Computed values

otherwise clean (10-10)-oriented GaN surface, reaction Zn(C2H5)2(g) + NH2* → NH(ZnC2H5)* + C2H6(g) (exchange with a surface group; the two bonds swap partners) at a surface Ga atom, neighbouring N atom carrying H, lateral cell area 1.32 nm² / r2SCAN+rVV10 / d(Zn-N) of the new bond, product: 1.86 Å